Formula  Symmetry  Case  Functional  Result
bismuth vanadate  P4/nbm  -  PBEsol  conduction-band effective mass 0.85 m_0
molybdenum platinum nickel silicide (Mo₂Pt₄NiSi₅)  Pm  silicon-site antimony (site 5 of 5), substituted fraction x = 1/10  AM05  DOS near E_F (about ±0.4 eV) 0.461 states/eV per atom